DFT results

rhombohedral LaAlO3 (R-3c), Ta substituting for Al, 1 in 8; mBEEF (remark: doubtful: differences from other cells or methods may come from unequal k-meshes, smearings or other settings); highest spin magnetic moment among all atomic sites 1.009 Bohr magnetons
Cs₂RbMnO₄(100) surface (Imm2, #44), 15.7 Å thick; r2SCAN+rVV10; highest spin magnetic moment among all atomic sites 1.540 Bohr magnetons
Ruddlesden-Popper Sr₂TiO₄, Mn on the Ti site (Mn_Ti), sublattice concentration 1/5; HSE06 (remark: doubtful: differences from other cells or methods may come from unequal k-meshes, smearings or other settings); highest spin magnetic moment among all atomic sites 2.728 Bohr magnetons
SrTiVO₅ (C2/c, #15); HSE06 (remark: doubtful: differences from other cells or methods may come from unequal k-meshes, smearings or other settings); highest spin magnetic moment among all atomic sites 0.771 Bohr magnetons
CsVP₂S₇ (C2, #5); PBEsol; highest spin magnetic moment among all atomic sites 1.662 Bohr magnetons
tetragonal InTe (I4/mcm), Sn substituting for In (4-fold site), 1 in 16; r2SCANh; highest spin magnetic moment among all atomic sites 0.121 Bohr magnetons
RbK₂OsO₄(100) surface (I4̄m2, #119), 15.8 Å thick; HSE06; highest spin magnetic moment among all atomic sites 0.421 Bohr magnetons
K₃CrO₈ (I4̄2m, #121); r2SCAN+rVV10; highest spin magnetic moment among all atomic sites 1.114 Bohr magnetons
Na₃Bi (P3̄c1, #165), Si on the Bi site (Si_Bi), sublattice concentration 1/6; PBEsol (remark: doubtful: differences from other cells or methods may come from unequal k-meshes, smearings or other settings); highest spin magnetic moment among all atomic sites 0.330 Bohr magnetons
CoOsF₆(112̄0) surface (R3̄, #148), 5.2 Å thick; r2SCAN; highest spin magnetic moment among all atomic sites 2.609 Bohr magnetons
K₂VBr₆ (Fm3̄m, #225); r2SCAN+D3(BJ)-ATM; highest spin magnetic moment among all atomic sites 1.205 Bohr magnetons
Cd₂CuP₂O₈ (P1̄, #2); PBEsol; highest spin magnetic moment among all atomic sites 0.626 Bohr magnetons